CsHg(NO3)Cl2 (P63/mmc) by r2SCAN+rVV10 -> energy of formation -1.03 eV per atom